DFT results

| crystal | system | method | remark | EFS relative to neutral site + free H atom [eV] |
|---|---|---|---|---|
| O vacancy near the SiO2/polar-GaN interfaces | 3.0 Å into the amorphous SiO2 from interface 1, the Ga face, (0001), of GaN against SiO2, total charge 0, reaction: among the atoms of Si-Si + a free H atom, a step that breaks Ga-O and forms Si-H | LC-ωPBE | one path at one site in one model; not checked against measurements | -1.60 |